DFT results

Within transition-state theory on r2SCAN+rVV10 (no better than guessing on published processes), the initial uptake of tricarbonyl(trimethylenemethane)ruthenium after the inhibitor 3-hexyne (100 Pa; a layer with a one-molecule gap in each cell wherever it stays) on unterminated Ru(0001) vs. β-Si₃N₄(0001) functionalized with OH at 6.0/nm² and NH at 6.0/nm² (precursor partial pressure 10 Pa) (remark: this method missed its lab check on sticking probabilities; first steps on ideal surfaces, not a film's selectivity; the slab has a lower form; this approach missed its lab check on selectivity; uptake on Ru(0001) is rough; uptake on hydroxylated Si3N4 may be too low) is found to have a log₁₀(r(Ru(0001))/r(hydroxylated Si₃N₄)), T = 150 °C of 2.3 and a log₁₀(r(Ru(0001))/r(hydroxylated Si₃N₄)), T = 250 °C of 2.7.